{"compound": "paratellurite (TeO2)", "system": "yttrium substitutional on tellurium (Y(Te)), sublattice concentration 1/8", "method": "r2SCAN", "remark": "doubtful", "relative change in volume per atom [%]": -0.087}
{"compound": "La4Ni3O8", "space_group": "Fmmm", "system": "Al substituting for Ni (site 1 of 2), 1 in 6", "method": "r2SCAN", "remark": "doubtful: the cells may be in different spin or electronic states, so their differences needn't come from the stated change", "relative change in volume per atom [%]": 1.530}
{"compound": "La3CoBi", "space_group": "I4/mcm", "system": "As substituting for Bi, 1 in 6", "method": "r2SCAN", "relative change in volume per atom [%]": -0.674}
{"compound": "1T-TiS2", "space_group": "P-3m1", "system": "barium substitutional on titanium (Ba(Ti)), dopant: Ba, 11.1%", "method": "r2SCAN+D3(BJ)", "relative change in volume per atom [%]": 6.571}
{"compound": "Sn2GeSiO8", "space_group": "C2", "system": "antimony substitutional on tin (Sb(Sn)), sublattice concentration 1/4", "method": "PBEsol", "remark": "doubtful", "relative change in volume per atom [%]": 2.004}
{"compound": "RbBi2", "space_group": "Fd-3m", "system": "indium substitutional on bismuth (In(Bi)), sublattice concentration 1/16", "method": "r2SCAN", "remark": "doubtful: the k-mesh, or the interpolation on it, may be too coarse", "relative change in volume per atom [%]": 0.005}
{"compound": "LaCuO3", "space_group": "R-3c", "system": "V substituting for La, 1 in 8", "method": "PBEsol", "relative change in volume per atom [%]": 0.343}
{"compound": "VPd3", "space_group": "Pm-3m", "system": "lanthanum substitutional on vanadium (La(V)), sublattice concentration 1/8", "method": "r2SCAN", "remark": "doubtful", "relative change in volume per atom [%]": 3.008}
{"compound": "MgHf2Zr", "space_group": "P4mm", "system": "indium substitutional on magnesium (In(Mg)), sublattice concentration 1/9", "method": "r2SCAN", "remark": "doubtful: the reference from which the result counts may be unsound", "relative change in volume per atom [%]": -0.698}
{"compound": "La3HfBi5", "space_group": "P63/mcm", "system": "lead substitutional on bismuth (Pb(Bi)) (7-fold site), dopant: Pb, 5%", "method": "r2SCAN", "relative change in volume per atom [%]": -0.209}
{"compound": "Ru4Cu3O12", "space_group": "Im-3", "system": "phosphorus substitutional on oxygen (P(O)), sublattice concentration 1/24", "method": "r2SCAN", "relative change in volume per atom [%]": 2.654}
{"compound": "Ba3W2O9", "space_group": "R-3c", "system": "scandium substitutional on barium (Sc(Ba)), sublattice concentration 1/6", "method": "HSE06", "relative change in volume per atom [%]": 1.185}